Simulation summary

Formula  Case  Method  Remark  Isotropic ¹⁷O hyperfine coupling [MHz]  Principal ¹⁷O hyperfine value (smallest in size) [MHz]  Principal ¹⁷O hyperfine value (middle in size) [MHz]  Principal ¹⁷O hyperfine value (largest in size) [MHz]
amorphous Ga-Zn oxide (Ga:Zn = 1:1)  O atom (neighbours Ga at 1.90 Å (which has 4 O), Zn at 1.96 Å (3 O), Zn at 1.99 Å (3 O), Zn at 2.00 Å (4 O); 2.55 Å from the defect) at an O vacancy (charge +1; the missing O was bonded to 1 Ga and 3 Zn; nearest metals Zn at 1.9 Å, Zn at 1.9 Å, Ga at 2.0 Å, Zn at 2.1 Å and Zn at 3.7 Å)  r²SCAN  not checked against measurements; a learned potential made the glass; this form is never the stable one in HSE06  -62.1  -51.5  -51.9  -82.7
a-In–Ga–Zn–O with cation ratio In:Ga:Zn = 1:3:6  O atom (neighbours Ga at 1.85 Å (which has 3 O), Zn at 2.02 Å (4 O), In at 2.18 Å (6 O); 3.07 Å from the defect) at an O vacancy (charge +1; the missing O was bonded to 1 In, 1 Ga and 2 Zn; nearest metals Ga at 1.9 Å, Zn at 2.0 Å, Zn at 2.3 Å, In at 2.8 Å and Ga at 3.5 Å)  HSE06 on r²SCAN geometries  not checked against measurements; a learned potential made the glass; this form is never the stable one in HSE06  -40.1  -23.0  -23.2  -74.0
amorphous In-Zn-O with In:Zn = 1:5  O atom (neighbours Zn at 1.90 Å (which has 3 O), Zn at 1.94 Å (4 O), Zn at 2.00 Å (4 O), In at 2.26 Å (5 O); 2.7 Å from the defect) at an O vacancy holding two H (charge +1; as two H on metals; the missing O was bonded to 4 Zn; nearest metals Zn at 1.8 Å, Zn at 1.9 Å, Zn at 2.3 Å, Zn at 2.4 Å and Zn at 3.1 Å)  LAK on r²SCAN geometries  a learned potential made the glass; the structure isn't a minimum in HSE06; this form is never the stable one in HSE06  -13.8  -2.1  -2.1  -37.2
low-density amorphous InGaZnO₄ (4.75 g/cm³)  O atom (neighbours Ga at 1.80 Å (which has 3 O), Zn at 1.89 Å (4 O), Zn at 1.96 Å (4 O); 2.88 Å from the defect) at an O vacancy holding one H (charge 0; as H on metal; the missing O was bonded to 1 Ga and 3 Zn; nearest metals Ga at 1.6 Å, Zn at 1.8 Å, Zn at 2.2 Å, Zn at 3.7 Å and Zn at 3.8 Å)  HSE06 on r²SCAN geometries  not checked against measurements; a learned potential made the glass; this form is never the stable one in HSE06  -64.0  -47.9  -48.7  -95.5
amorphous In-Ga-Zn oxide (In:Ga:Zn = 3:1:2)  O atom (neighbours Zn at 1.96 Å (which has 4 O), In at 2.04 Å (5 O), In at 2.10 Å (6 O); 2.44 Å from the defect) at interstitial H (charge 0; as H on metal; nearest metals Zn at 1.7 Å, In at 2.6 Å, In at 2.7 Å, Zn at 3.0 Å and Ga at 3.0 Å)  HSE06 on r²SCAN geometries  a learned potential made the glass; the structure isn't a minimum in HSE06; this form is never the stable one in HSE06  -53.0  -38.0  -38.3  -82.7
amorphous In-Ga-Zn oxide (In:Ga:Zn = 1:1:2)  O atom (neighbours Zn at 1.94 Å (which has 3 O), Zn at 1.99 Å (3 O), In at 2.25 Å (6 O), In at 2.26 Å (5 O); 2.8 Å from the defect) at an O vacancy (charge +1; the missing O was bonded to 1 In, 1 Ga and 2 Zn; nearest metals Zn at 1.7 Å, Zn at 2.0 Å, In at 2.3 Å, Ga at 2.9 Å and Ga at 3.7 Å)  LAK on r²SCAN geometries  not checked against measurements; a learned potential made the glass; this form is never the stable one in HSE06  -53.9  -43.5  -43.9  -74.5
amorphous In-Ga-O with In:Ga = 1:1  O atom (neighbours Ga at 1.86 Å (which has 3 O), In at 2.21 Å (6 O), In at 2.21 Å (6 O), In at 2.40 Å (6 O); 3.1 Å from the defect) at an O vacancy (charge +1; the missing O was bonded to 1 In and 2 Ga; nearest metals Ga at 1.7 Å, In at 1.9 Å, Ga at 2.5 Å, Ga at 3.3 Å and In at 3.4 Å)  r²SCAN  not checked against measurements; a learned potential made the glass; this form is never the stable one in HSE06  -25.3  -18.1  -18.3  -39.4
a-In–Ga–Zn–O with cation ratio In:Ga:Zn = 1:3:2  O atom (neighbours Ga at 1.85 Å (which has 4 O), Ga at 1.88 Å (5 O), In at 2.18 Å (5 O); 2.32 Å from the defect) at interstitial H (charge 0; as H on metal; nearest metals In at 2.2 Å, Ga at 2.7 Å, Ga at 2.9 Å, Zn at 3.0 Å and Zn at 3.0 Å)  HSE06 on r²SCAN geometries  a learned potential made the glass; this form is never the stable one in HSE06  -24.9  -12.4  -12.9  -49.4
a-In–Ga–Zn–O with cation ratio In:Ga:Zn = 1:4:1  O atom (neighbours Ga at 1.94 Å (which has 5 O), Ga at 2.00 Å (4 O), Zn at 2.02 Å (5 O), Zn at 2.06 Å (5 O); 2.85 Å from the defect) at an O vacancy (charge +1; the missing O was bonded to 3 Ga; nearest metals Ga at 1.8 Å, Ga at 2.0 Å, Ga at 2.2 Å, Ga at 3.1 Å and Zn at 3.1 Å)  r²SCAN  not checked against measurements; a learned potential made the glass; it may ionize in a larger cell; this form is never the stable one in HSE06  -109  -101  -101  -125
a-In–Ga–Zn–O with cation ratio In:Ga:Zn = 2:1:3  O atom (neighbours Zn at 1.95 Å (which has 3 O), Zn at 1.96 Å (4 O), In at 2.18 Å (4 O); 2.54 Å from the defect) at an O vacancy (charge +1; the missing O was bonded to 1 In and 2 Zn; nearest metals Zn at 1.5 Å, In at 2.0 Å, Zn at 2.6 Å, Zn at 3.3 Å and Zn at 3.4 Å)  LAK on r²SCAN geometries  not checked against measurements; a learned potential made the glass; it may ionize in a larger cell; this form is never the stable one in HSE06  -118  -99.0  -99.0  -155
amorphous In-Ga-Zn oxide (In:Ga:Zn = 1:2:1)  O atom (neighbours In at 2.12 Å (which has 5 O), In at 2.14 Å (5 O), Zn at 2.14 Å (5 O), In at 2.23 Å (6 O); 3.18 Å from the defect) at an O vacancy (charge +1; the missing O was bonded to 1 In, 2 Ga and 1 Zn; nearest metals Ga at 1.8 Å, In at 1.9 Å, Ga at 2.5 Å, Zn at 2.6 Å and Ga at 3.8 Å)  r²SCAN  not checked against measurements; a learned potential made the glass; this form is never the stable one in HSE06  -27.1  -17.2  -17.3  -46.7
amorphous In-Ga-Zn oxide (In:Ga:Zn = 2:3:1)  O atom (neighbours Ga at 1.88 Å (which has 4 O), Ga at 2.09 Å (3 O), Zn at 2.12 Å (5 O), In at 2.16 Å (4 O); 2.49 Å from the defect) at an O vacancy (charge +1; the missing O was bonded to 1 In and 2 Ga; nearest metals Ga at 1.7 Å, In at 2.1 Å, Ga at 2.3 Å, Ga at 3.2 Å and Ga at 3.7 Å)  HSE06 on r²SCAN geometries  not checked against measurements; a learned potential made the glass; this form is never the stable one in HSE06  -64.5  -56.7  -56.8  -80.2
amorphous In-Zn-O with In:Zn = 1:1  O atom (neighbours Zn at 2.14 Å (which has 4 O), In at 2.22 Å (5 O), In at 2.26 Å (6 O), In at 2.28 Å (6 O); 3.08 Å from the defect) at an O vacancy (charge +1; the missing O was bonded to 4 In; nearest metals In at 1.9 Å, In at 2.2 Å, In at 2.7 Å, In at 2.7 Å and Zn at 3.1 Å)  HSE06 on r²SCAN geometries  not checked against measurements; a learned potential made the glass; it may ionize in a larger cell; this form is never the stable one in HSE06  -49.1  -39.9  -40.1  -67.2
amorphous In-Ga-O with In:Ga = 1:2  O atom (neighbours Ga at 1.86 Å (which has 4 O), In at 2.07 Å (4 O), In at 2.08 Å (5 O); 1.92 Å from the defect) at an O vacancy (charge +1; the missing O was bonded to 4 In; nearest metals In at 2.2 Å, In at 2.3 Å, In at 2.3 Å, Ga at 3.3 Å and Ga at 3.6 Å)  r²SCAN  not checked against measurements; a learned potential made the glass; it may ionize in a larger cell; this form is never the stable one in HSE06  -109  -101  -102  -124
a-In–Ga–Zn–O with cation ratio In:Ga:Zn = 2:1:2  O atom (neighbours Ga at 1.90 Å (which has 3 O), In at 2.19 Å (6 O), In at 2.20 Å (6 O), Zn at 2.42 Å (6 O); 3.03 Å from the defect) at an O vacancy (charge +1; the missing O was bonded to 3 In and 1 Ga; nearest metals Ga at 1.8 Å, In at 2.4 Å, In at 2.4 Å, In at 2.5 Å and Ga at 3.6 Å)  HSE06 on r²SCAN geometries  not checked against measurements; a learned potential made the glass; this form is never the stable one in HSE06  -34.5  -24.8  -25.1  -53.7
a-In–Ga–Zn–O with cation ratio In:Ga:Zn = 5:1:3  O atom (neighbours Zn at 1.89 Å (which has 4 O), In at 2.05 Å (5 O), In at 2.13 Å (5 O); 2.7 Å from the defect) at an O vacancy (charge +1; the missing O was bonded to 3 In and 1 Zn; nearest metals Zn at 1.8 Å, In at 2.2 Å, In at 2.3 Å, In at 2.5 Å and In at 3.6 Å)  LAK on r²SCAN geometries  not checked against measurements; a learned potential made the glass; it may ionize in a larger cell; this form is never the stable one in HSE06  -34.5  -29.1  -29.2  -45.1
amorphous Ga-Zn-O with Ga:Zn = 1:5  O atom (neighbours Zn at 1.92 Å (which has 3 O), Zn at 1.94 Å (4 O), Zn at 1.97 Å (4 O), Zn at 2.04 Å (5 O); 2.49 Å from the defect) at interstitial H (charge 0; as H on metal; nearest metals Zn at 1.8 Å, Zn at 1.8 Å, Zn at 2.6 Å, Zn at 2.7 Å and Zn at 3.1 Å)  HSE06 on r²SCAN geometries  a learned potential made the glass; the structure isn't a minimum in HSE06; this form is never the stable one in HSE06  -10.3  19.1  19.6  -69.5
amorphous In-Ga-Zn oxide (In:Ga:Zn = 3:2:1)  O atom (neighbours Ga at 1.83 Å (which has 3 O), Zn at 1.98 Å (4 O), In at 2.17 Å (6 O); 3.24 Å from the defect) at an O vacancy (charge +1; the missing O was bonded to 2 In and 2 Ga; nearest metals Ga at 1.8 Å, Ga at 1.9 Å, In at 2.2 Å, In at 2.4 Å and Ga at 3.5 Å)  HSE06 on r²SCAN geometries  not checked against measurements; a learned potential made the glass; this form is never the stable one in HSE06  -31.2  -18.6  -19.0  -56.2
a-In–Ga–Zn–O with cation ratio In:Ga:Zn = 2:1:1  O atom (neighbours Zn at 1.94 Å (which has 4 O), Zn at 1.97 Å (4 O), In at 2.19 Å (5 O), In at 2.32 Å (6 O); 2.53 Å from the defect) at an O vacancy holding two H (charge +1; as two H on metals; the missing O was bonded to 1 In, 1 Ga and 2 Zn; nearest metals In at 1.8 Å, Zn at 2.2 Å, Zn at 2.2 Å, Ga at 2.3 Å and Zn at 3.5 Å)  HSE06 on r²SCAN geometries  a learned potential made the glass; the structure isn't a minimum in HSE06; this form is never the stable one in HSE06  -24.9  -0.3  -1.0  -73.4
amorphous Ga-Zn-O with Ga:Zn = 5:1  O atom (neighbours Ga at 1.84 Å (which has 5 O), Ga at 1.85 Å (3 O), Zn at 2.04 Å (5 O); 3.24 Å from the defect) at an O vacancy (charge +1; the missing O was bonded to 3 Ga; nearest metals Ga at 1.6 Å, Ga at 2.7 Å, Ga at 2.8 Å, Ga at 3.1 Å and Ga at 3.4 Å)  LAK on r²SCAN geometries  not checked against measurements; a learned potential made the glass; this form is never the stable one in HSE06  -65.4  -52.3  -52.5  -91.4
amorphous In-Zn-O with In:Zn = 1:2  O atom (neighbours Zn at 2.00 Å (which has 4 O), Zn at 2.10 Å (4 O), In at 2.13 Å (5 O), In at 2.24 Å (6 O); 2.61 Å from the defect) at interstitial H (charge 0; as H on metal; nearest metals Zn at 1.7 Å, Zn at 1.8 Å, Zn at 2.5 Å, Zn at 3.1 Å and In at 3.3 Å)  LAK on r²SCAN geometries  a learned potential made the glass; the structure isn't a minimum in HSE06; this form is never the stable one in HSE06  -16.8  -5.0  -5.2  -40.3
amorphous Ga-Zn oxide (Ga:Zn = 1:2)  O atom (neighbours Zn at 1.95 Å (which has 4 O), Zn at 1.96 Å (3 O), Zn at 1.97 Å (4 O), Zn at 2.00 Å (4 O); 3.31 Å from the defect) at an O vacancy (charge +1; the missing O was bonded to 4 Zn; nearest metals Zn at 1.7 Å, Zn at 2.1 Å, Zn at 2.1 Å, Zn at 2.6 Å and Zn at 3.2 Å)  LAK on r²SCAN geometries  not checked against measurements; a learned potential made the glass; this form is never the stable one in HSE06  -42.4  -35.6  -35.8  -55.9
amorphous Ga2O3  O atom (neighbours Ga at 1.82 Å (which has 4 O), Ga at 1.85 Å (3 O), Ga at 2.18 Å (5 O); 2.17 Å from the defect) at an O vacancy holding one H (charge 0; as H on metal; the missing O was bonded to 3 Ga; nearest metals Ga at 2.2 Å, Ga at 2.4 Å, Ga at 2.6 Å, Ga at 3.1 Å and Ga at 3.3 Å)  HSE06 on r²SCAN geometries  not checked against measurements; a learned potential made the glass; this form is never the stable one in HSE06  -48.0  -37.3  -38.2  -68.4
amorphous In-Ga-O with In:Ga = 3:1  O atom (neighbours Ga at 1.91 Å (which has 5 O), In at 2.15 Å (5 O), In at 2.20 Å (5 O), In at 2.51 Å (6 O); 2.63 Å from the defect) at an O vacancy (charge +1; the missing O was bonded to 3 In and 1 Ga; nearest metals In at 2.1 Å, In at 2.1 Å, Ga at 2.4 Å, In at 2.6 Å and In at 3.6 Å)  LAK on r²SCAN geometries  not checked against measurements; a learned potential made the glass; it may ionize in a larger cell; this form is never the stable one in HSE06  -47.7  -39.8  -40.1  -63.3